PET-OMAD-S+D3(BJ) (machine-learned potential) run on monoclinic ZrSn2S2Se4 (C2/m) (remark: without LO-TO splitting) finished: highest zone-center phonon = 305 cm-1
GGA-PBEsol run on MgHfIrTl (F-43m) (remark: without LO-TO splitting) finished: highest zone-center phonon = 276 cm-1
PET-OMAD-S+D3(BJ) (machine-learned potential) run on H3BOF4 (P-1) (remark: without LO-TO splitting) finished: highest zone-center phonon = 3085 cm-1
rVV10 run on rhombohedral In4Se3S (R3m), +1% [11-20] uniaxial strain, lateral dimensions fixed (remark: without LO-TO splitting) finished: highest zone-center phonon = 242 cm-1
GGA-PBEsol run on vanadium dioxide(R), biaxial ε_∥ = -0.75%, (110) plane (remark: without LO-TO splitting) finished: highest zone-center phonon = 713 cm-1 [measured: unstrained VO2 (low-temperature phase, P21/c): highest zone-centre phonon = 710 cm⁻¹ (infrared-active, E perpendicular to a_m, infrared spectroscopy)]
DFT-LDA run on orthorhombic AgAl3 (Pmmm) (remark: without LO-TO splitting) finished: highest zone-center phonon = 301 cm-1
HSE run on trigonal Ir2Al2Ge (P-3m1) (remark: without LO-TO splitting) finished: highest zone-center phonon = 364 cm-1
PET-OMat-S (machine-learned potential) run on tetragonal RhCu2Zn4 (I4/mmm) (remark: without LO-TO splitting) finished: highest zone-center phonon = 253 cm-1
MACE-MPA-0 (machine-learned potential) run on hexagonal HfCuP (P-6m2) (remark: without LO-TO splitting) finished: highest zone-center phonon = 402 cm-1
r²SCAN run on stannite Cu2HgSnTe4, shear strain of +2.25% between the [110] and [001] directions (remark: without LO-TO splitting) finished: highest zone-center phonon = 187 cm-1
GGA-PBEsol run on Mo3Cr (Immm) (remark: without LO-TO splitting) finished: highest zone-center phonon = 284 cm-1
GGA-PBEsol run on InAlP2 (R3m), +3% biaxial strain in the (11-20) plane (remark: without LO-TO splitting) finished: highest zone-center phonon = 412 cm-1